Calculated properties

At the HSE06 on r2SCAN geometries level, a Ga atom (bonded to 4 O; 3.16 Å from the defect) at interstitial H (charge -1; as H on metal; nearest metals Zn at 1.6 Å, Zn at 1.9 Å, In at 2.5 Å, Zn at 2.7 Å and In at 2.8 Å) in non-crystalline InGaZnO4 formed by cooling at 3 kelvin per picosecond (remark: such values missed their lab check; a learned potential made the glass; usually not the lowest form at this charge; includes a lasting rearrangement of the glass) shows a ⁷¹Ga quadrupole coupling constant (C_Q) of 11.2 MHz.